DFT results

HSE06 on r2SCAN geometries gives an O atom (bonded to 2 In and 1 Ga; 2.94 Å from the defect) at an O vacancy holding one H (charge -1; as H on metal; the missing O was bonded to 2 In and 1 Ga; nearest metals Ga at 2.1 Å, Ga at 2.3 Å, In at 2.6 Å, In at 2.8 Å and In at 3.5 Å) in amorphous InGaZnO4 (remark: such values missed their lab check; a learned potential made the glass; it may ionize in a larger cell; metals trap two of the electrons, and in HSE06 such forms are almost never as stable as charge +1) a nuclear quadrupole coupling constant C_Q of ¹⁷O of 5.03 MHz.